First-principles data

molybdenum in #229, C-O pair (interstitial C and interstitial O), 108-site supercell, 2.64 Å apart, sharing 2 host neighbours, C beside 6 Mo, O beside 4 Mo by r2SCAN -> change in the relaxation volume on pairing 0.3 Å³, largest displacement of a host atom 0.37 Å, Bader charge of C -1.46 e, shortest C-Mo distance 1.95 Å, Bader charge of O -1.23 e, shortest O-Mo distance 1.95 Å